DFT results

When AlB2-type ZrB$_2$ (-2.4% biaxial strain in the (11-20) plane, other dimensions held) is calculated with PET-OMat-S (machine-learned potential) (remark: without LO-TO splitting), the highest optical phonon frequency at Γ is 821 1/cm.